## Mn₂ZnAs₂ in Ibam
r2SCAN results
E_form: -0.33 eV per atom

## Bi₂Fe₂O₅ in P-3
r2SCAN+U+rVV10 results
E_form: -1.39 eV per atom